AgIr$_2$Cr in P6$_3$/mmc by r²SCAN => calculated density 15.59 g/cm³, energy above the convex hull of competing phases 166 meV atom⁻¹, energy of cohesion 5.17 eV atom⁻¹, DOS at the Fermi level 0.53 per eV per atom